Computed values

crystal & space group & system & theory & remark & result \\
\hline
Co1 Pb2 V5 & P$\bar{4}$m2, no. 115 & - & MACE-MPA-0 (machine-learned potential) & - & elastic constant C44 34.79 GPa; Poisson's ratio (Hill average) 0.370; longitudinal speed of sound in a polycrystal 4.166 km/s; transverse speed of sound in a polycrystal 1.892 km/s; elastic Debye temperature 256.0 K \\
Al1 Ga1 P1 Ta6 & P$\bar{6}$, no. 174 & - & MACE-MPA-0 (machine-learned potential) & - & elastic constant C44 97.29 GPa; Poisson's ratio (Hill average) 0.318; longitudinal speed of sound in a polycrystal 4.764 km/s; transverse speed of sound in a polycrystal 2.460 km/s; elastic Debye temperature 323.1 K \\
Bi2 Ca1 O6 Sn1 & P$\bar{6}$m2, no. 187 & - & SevenNet-l3i5 (machine-learned potential) & - & elastic constant C44 37.34 GPa; Poisson's ratio (Hill average) 0.365; longitudinal speed of sound in a polycrystal 4.724 km/s; transverse speed of sound in a polycrystal 2.179 km/s; elastic Debye temperature 288.8 K \\
Sb2 Si1 Zr6 & P$\bar{6}$2m, no. 189 & - & PET-OMAD-S (machine-learned potential) & - & elastic constant C44 66.15 GPa; Poisson's ratio (Hill average) 0.298; longitudinal speed of sound in a polycrystal 4.949 km/s; transverse speed of sound in a polycrystal 2.654 km/s; elastic Debye temperature 319.5 K \\
B6PBi3Sb2 & P3m1 & - & r2SCAN & - & elastic constant C44 72.26 GPa; Poisson's ratio (Hill average) 0.179; longitudinal speed of sound in a polycrystal 5.247 km/s; transverse speed of sound in a polycrystal 3.281 km/s; elastic Debye temperature 408.5 K \\
Co1 N5 Zr4 & I4/m, no. 87 & - & PET-OMat-S (machine-learned potential) & not the ground state & elastic constant C44 88.57 GPa; Poisson's ratio (Hill average) 0.300; longitudinal speed of sound in a polycrystal 7.290 km/s; transverse speed of sound in a polycrystal 3.900 km/s; elastic Debye temperature 570.6 K \\
Fe3 Pt4 Si1 & I4/mmm, no. 139 & at the lattice parameters of Fe$_3$Co$_4$Si & PBEsol & - & elastic constant C44 -222.7 GPa; largest spin moment on one atom 2.369 μB \\
Mg4Pd3Zn & R-3m & - & PET-OMat-S (machine-learned potential) & - & elastic constant C44 24.61 GPa; Poisson's ratio (Hill average) 0.354; longitudinal speed of sound in a polycrystal 4.383 km/s; transverse speed of sound in a polycrystal 2.085 km/s; elastic Debye temperature 274.1 K \\
As1 Ga3 In3 P5 & P3m1, no. 156 & - & PET-MAD-S 1.6 (machine-learned potential) & - & elastic constant C44 32.94 GPa; Poisson's ratio (Hill average) 0.268; Vickers hardness (empirical estimate) 5.646 GPa; longitudinal speed of sound in a polycrystal 5.044 km/s; transverse speed of sound in a polycrystal 2.840 km/s; elastic Debye temperature 329.0 K \\
Ca1 H1 Hg1 P1 & P6$_3$mc, no. 186 & - & SevenNet-l3i5 (machine-learned potential) & - & elastic constant C44 28.01 GPa; Poisson's ratio (Hill average) 0.301; longitudinal speed of sound in a polycrystal 4.062 km/s; transverse speed of sound in a polycrystal 2.167 km/s; elastic Debye temperature 270.0 K \\
C4 Mo1 Zr3 & R$\bar{3}$m, no. 166 & - & PET-MAD-S 1.6 (machine-learned potential) & - & elastic constant C44 180.2 GPa; Poisson's ratio (Hill average) 0.223; longitudinal speed of sound in a polycrystal 7.856 km/s; transverse speed of sound in a polycrystal 4.689 km/s; elastic Debye temperature 669.7 K \\
Mn2 V2 W1 & R$\bar{3}$m, no. 166 & - & MACE-MPA-0 (machine-learned potential) & - & elastic constant C44 91.23 GPa; Poisson's ratio (Hill average) 0.319; longitudinal speed of sound in a polycrystal 5.770 km/s; transverse speed of sound in a polycrystal 2.973 km/s; elastic Debye temperature 421.0 K \\
Cu4 Pd1 Sr1 & P$\bar{6}$m2, no. 187 & - & PET-MAD-S 1.6 (machine-learned potential) & - & elastic constant C44 44.11 GPa; Poisson's ratio (Hill average) 0.301; longitudinal speed of sound in a polycrystal 4.152 km/s; transverse speed of sound in a polycrystal 2.214 km/s; elastic Debye temperature 291.0 K \\
Gd1 P2 Y1 & R$\bar{3}$m, no. 166 & - & PET-OMat-S (machine-learned potential) & - & elastic constant C44 65.51 GPa; Poisson's ratio (Hill average) 0.234; longitudinal speed of sound in a polycrystal 5.176 km/s; transverse speed of sound in a polycrystal 3.049 km/s; elastic Debye temperature 352.6 K \\
Cu1 Mn1 Ni6 & P4/mmm, no. 123 & - & MACE-MPA-0 (machine-learned potential) & - & elastic constant C44 119.4 GPa; Poisson's ratio (Hill average) 0.289; longitudinal speed of sound in a polycrystal 5.829 km/s; transverse speed of sound in a polycrystal 3.173 km/s; elastic Debye temperature 469.6 K \\
AgInSb & R3m & - & PET-OMAD-S (machine-learned potential) & - & elastic constant C44 12.38 GPa; Poisson's ratio (Hill average) 0.450; longitudinal speed of sound in a polycrystal 2.808 km/s; transverse speed of sound in a polycrystal 0.851 km/s; elastic Debye temperature 101.5 K \\
Ba1 Co2 Si1 & P6$_3$/mmc, no. 194 & - & MACE-MPA-0 (machine-learned potential) & - & elastic constant C44 17.29 GPa; Poisson's ratio (Hill average) 0.316; longitudinal speed of sound in a polycrystal 4.827 km/s; transverse speed of sound in a polycrystal 2.504 km/s; elastic Debye temperature 304.6 K \\
InB4PSb4 & I-4 & - & MACE-MPA-0 (machine-learned potential) & - & elastic constant C44 39.54 GPa; Poisson's ratio (Hill average) 0.343; Vickers hardness (empirical estimate) 4.887 GPa; longitudinal speed of sound in a polycrystal 4.830 km/s; transverse speed of sound in a polycrystal 2.359 km/s; elastic Debye temperature 294.1 K \\
Au9 Mn1 Ni2 & P4/mmm, no. 123 & - & PET-OMat-S (machine-learned potential) & - & elastic constant C44 33.46 GPa; Poisson's ratio (Hill average) 0.424; longitudinal speed of sound in a polycrystal 3.198 km/s; transverse speed of sound in a polycrystal 1.163 km/s; elastic Debye temperature 154.4 K \\
ScTiGeN & P-3m1 & - & PET-MAD-S 1.6 (machine-learned potential) & - & elastic constant C44 130.5 GPa; Poisson's ratio (Hill average) 0.204; longitudinal speed of sound in a polycrystal 7.144 km/s; transverse speed of sound in a polycrystal 4.357 km/s; elastic Debye temperature 595.8 K \\
Co7CuN2 & P4/mmm & - & SevenNet-l3i5 (machine-learned potential) & - & elastic constant C44 50.90 GPa; Poisson's ratio (Hill average) 0.371; longitudinal speed of sound in a polycrystal 5.730 km/s; transverse speed of sound in a polycrystal 2.593 km/s; elastic Debye temperature 400.4 K \\
Pt5 Ta4 & I4/mmm, no. 139 & - & PET-OMat-S (machine-learned potential) & - & elastic constant C44 113.6 GPa; Poisson's ratio (Hill average) 0.353; longitudinal speed of sound in a polycrystal 4.166 km/s; transverse speed of sound in a polycrystal 1.984 km/s; elastic Debye temperature 260.7 K \\
As2 Ga1 In1 & P$\bar{4}$m2, no. 115 & at the lattice parameters of InGaSb$_2$ & SevenNet-l3i5 (machine-learned potential) & - & elastic constant C44 21.64 GPa; Poisson's ratio (Hill average) 0.088; longitudinal speed of sound in a polycrystal 3.299 km/s; transverse speed of sound in a polycrystal 2.217 km/s; elastic Debye temperature 224.5 K \\
K$_{2}$ZrF$_{6}$ (dipotassium hexafluorozirconate) & P$\bar{6}$2m, #189 & on the lattice of K2UF6 & PET-OMat-S (machine-learned potential) & - & elastic constant C44 11.05 GPa; Poisson's ratio (Hill average) 0.286; longitudinal speed of sound in a polycrystal 3.757 km/s; transverse speed of sound in a polycrystal 2.058 km/s; elastic Debye temperature 270.7 K \\